First-principles data

With HSE06, we obtain for a silver substitutional on zinc complexed with a nitrogen substitutional on oxygen (Ag_Zn–N_O) in ZnO (charge +3, spin 1/2, about Cs symmetry, nucleus: Zn with 3 O at 1.89 to 1.93 Å, 2.82 Å from the atom with the most spin, mean of 2 alike) (remark: the isotropic part lacks core polarization) a ⁶⁷Zn HFC tensor eigenvalue of least magnitude of 1.48 MHz, a middle ⁶⁷Zn A-tensor principal value (ordered by magnitude) of 2.20 MHz and a largest-magnitude principal value of the ⁶⁷Zn hyperfine tensor of 5.07 MHz.
Calculations on Zn on La's site in hexagonal La2O3 [P-3m1] (charge 0, spin 1/2, about Cs symmetry, nucleus: Zn with 4 O at 2.00 to 2.11 Å, part of the defect, 3.33 Å from the atom with the most spin) with HSE06 (remark: a lower, rearranged state exists; the isotropic part lacks core polarization) yield a ⁶⁷Zn HFC tensor eigenvalue of least magnitude of -2.16 MHz, a middle ⁶⁷Zn A-tensor principal value (ordered by magnitude) of -2.36 MHz and a largest-magnitude principal value of the ⁶⁷Zn hyperfine tensor of -2.43 MHz.
Calculations on Zn on Al's site next to Zn on Al's site in α-Al2O3 [R-3c] (charge +1, spin 3/2, about C1 symmetry, nucleus: Zn with 6 O at 1.92 to 2.14 Å, part of the defect, 2.05 Å from the atom with the most spin) with HSE06 (remark: the ground state is unsure; the isotropic part lacks core polarization) yield a ⁶⁷Zn HFC tensor eigenvalue of least magnitude of -32.6 MHz, a middle ⁶⁷Zn A-tensor principal value (ordered by magnitude) of -38.8 MHz and a largest-magnitude principal value of the ⁶⁷Zn hyperfine tensor of -40.5 MHz.